DFT results

Calculations on a Ga atom (bonded to 5 O; 3.53 Å from the defect) at an O vacancy holding one H (charge -1; as H on metal; the missing O was bonded to 1 In and 2 Ga; nearest metals Ga at 1.6 Å, Ga at 2.2 Å, In at 2.5 Å, Ga at 2.7 Å and Ga at 3.5 Å) in a-In–Ga–Zn–O with cation ratio In:Ga:Zn = 2:3:1 with LAK on r²SCAN geometries (remark: such values missed their lab check; a learned potential made the glass; it may ionize in a larger cell; metals trap two of the electrons, and in HSE06 such forms are almost never as stable as charge +1; the sign means little, as η is near 1) yield a quadrupole interaction constant C_Q of the ⁷¹Ga nucleus of 8.6 MHz.
Calculations on the Sn_Si-Cᵢ complex in Si (charge -1, spin 1/2, about Cs symmetry, nucleus: Si with 1 C at 1.76 Å and 2 Si at 2.29 Å, with the most spin) with DD-PBE0 on HSE06 geometries (remark: probably depends on the cell's size; the isotropic part lacks core polarization) yield a ²⁹Si isotropic hf coupling (A_xx + A_yy + A_zz)/3 of -117 MHz and a ²⁹Si anisotropic hyperfine parameter b (with A∥ = a + 2b) of -30.9 MHz.
With r²SCAN + SOC, we obtain for YCoSi₂ (space group Cmcm, #63) (r2SCAN-relaxed structure, c < a < b) a ballistic conductance per unit area across the (001) plane of 0.745 ×10¹⁵ S/m², a ballistic conductance per unit area across the (100) plane of 0.620 ×10¹⁵ S/m², a ballistic conductance per unit area across the (010) plane of 0.313 ×10¹⁵ S/m², a ballistic conductance per unit area across the (110) plane of 0.609 ×10¹⁵ S/m², a ballistic conductance per unit area across the (101) plane of 0.692 ×10¹⁵ S/m² and a ballistic conductance per unit area across the (011) plane of 0.730 ×10¹⁵ S/m².
With scalar-relativistic ωB97M-V, we obtain for the isolated neutral Sn–Xe diatomic system (b = 0 trajectory on the lowest electronic state found, as a function of relative translational energy) (remark: not checked against measurements) a minimum interatomic separation R_min in a collision at 1 eV of 2.556 angstrom, a minimum interatomic separation R_min in a collision at 3 eV of 2.286 angstrom, a minimum interatomic separation R_min in a collision at 10 eV of 1.954 angstrom, a minimum interatomic separation R_min in a collision at 30 eV of 1.635 angstrom, a minimum interatomic separation R_min in a collision at 100 eV of 1.290 angstrom and a minimum interatomic separation R_min in a collision at 300 eV of 1.014 angstrom.
Calculations on the reaction [C2F3O2]* + Hf(NMe2)4 → NMe2* + [C2F3O2]Hf(NMe2)3* (Hf(NMe2)4 = tetrakis(dimethylamido)hafnium) at a full inhibitor layer of CF3COOH (bound by CF3COOH → C2O2F3* + ½ H2; 6.3 per nm²) on pristine Ru(0001) (cell footprint 1.57 nm²) with optB88-vdW//r²SCAN+rVV10 (remark: not checked against measurements; from a constrained structure, not a true saddle; its electronic state is in doubt; the adsorbed precursor is ionized, so this holds only at about one per cell) yield an activation energy E_a referenced to the adsorbed state of 6.44 eV.
Calculations on the F⁻ + GaF₂(CO)⁺ ion-pair channel of gas-phase GaF₃(CO) under electron impact with CCSD(T)//ωB97X-D3(BJ) (remark: not checked against measurements) yield an E_th (thermochemical, 0 K) of 10.28 eV.
With RPBE//r²SCAN+rVV10, we obtain for the reaction GeH4(g) → GeH3* + H* (dissociative adsorption; GeH3 goes to the Ge atom and H to the Si atom) at the two atoms of one dimer (bare Si and bare Ge) on clean Si0.75Ge0.25(001)-2×1, strained to the lattice of Si (−1.0%) (2.36 nm² cell) (remark: not checked against measurements; one random arrangement of the alloy; other bonds change too; the product isn't quite the equation's) an E(product) − E(separated reactants) of -1.23 eV.
With r²SCAN ΔSCF on r²SCAN+rVV10 geometries, we obtain for a surface O atom (bonded to Si, and to B of the adsorbate; 0.3 Å below the adsorbate-free surface's top heavy atom) beside the adsorbed product of the step O-H* + B2H6 → O-B2H5* + H2 on hydroxylated α-cristobalite SiO₂(101) (single silanols, 4.9 OH/nm²) (surface coverage 0.61 nm⁻²) (remark: its lab check passed, but had no case like this; the product may have lower forms) an O 1s BE (vs. E_vac of the adsorbate-free surface, one-point calibration to experiment) of 538.14 eV, a XPS chemical shift of O 1s from the substrate component of 0.17 eV, an O 1s XPS shift due to initial-state effects, measured from the substrate's own peak of 0.14 eV and a screening component of the substrate-referenced oxygen 1s binding-energy shift of 0.03 eV.
With scalar-relativistic r²SCAN, we obtain for the isolated neutral Rh–I diatomic system (putative electronic ground state) an excitation energy from the lowest to the next electron configuration found at 1.4 Å of 0.80 eV, an excitation energy from the lowest to the next electron configuration found at 1.5 Å of 0.97 eV, an excitation energy from the lowest to the next electron configuration found at 1.6 Å of 0.98 eV, an excitation energy from the lowest to the next electron configuration found at 1.8 Å of 0.66 eV, an excitation energy from the lowest to the next electron configuration found at 2 Å of 0.22 eV and an excitation energy from the lowest to the next electron configuration found at 2.2 Å of 0.04 eV.
With HSE06 on r²SCAN geometries, we obtain for a Ga atom (bonded to 4 O at 1.86 to 1.90 Å) (the higher in coupling of 2 such) in a-Ga₂O₃ (defect-free, melt-quenched sample 3) (remark: such values missed their lab check; a learned potential made the glass) a quadrupole interaction constant C_Q of the ⁷¹Ga nucleus of 19.4 MHz.
Calculations on the gas-phase dissociative ionization e⁻ + SbH2(NEtMe) → SbH2 + NEtMe⁺ (rearranged) + 2 e⁻ with B2GP-PLYP-D3(BJ)//ωB97X-D3(BJ) (remark: not checked against measurements) yield an E_th (thermochemical, 0 K) of 7.20 eV.
With r²SCAN-D4//ωB97X-D3(BJ), we obtain for the gas-phase dissociative ionization e⁻ + RuO2H → RuO2 + H⁺ + 2 e⁻ (remark: not checked against measurements) an E_th (thermochemical, 0 K) of 16.66 eV.